Simulation summary

| Compound | Symmetry | Case | Theory | Average DOS within approximately ±0.2 eV of the Fermi level [states/eV per atom] |
|---|---|---|---|---|
| MnP-type ZrTe | Pnma | (100) surface, 11.1 Å film | WC | 0.833 |
| tetragonal TaNbSe8 | P422, #89 | (100) slab, 17.7-Å-thick slab | r2SCAN | 0.242 |
| orthorhombic Pd4Au3Ag2In3 | Imm2, #44 | (010) slab, 18.9-Å-thick slab | r2SCAN | 0.358 |
| rhombohedral RuRh | R-3m, #166 | (11-20) slab, 8.0-Å-thick slab | revPBE | 1.439 |
| monoclinic NbWSn2S8 | Cm, #8 | sheet, number of layers: 1 | optB86b-vdW | 0.377 |
| Nb2CSb MAX phase | P63/mmc, #194 | (11-20) slab, 6.6-Å-thick slab | r2SCAN | 0.628 |
| rock-salt TiN | Fm-3m | (001) surface, 10.5 Å film | PBE | 0.418 |
| cubic NiAsSe | P213, #198 | (001) slab, 11.8-Å-thick slab | PBE | 0.493 |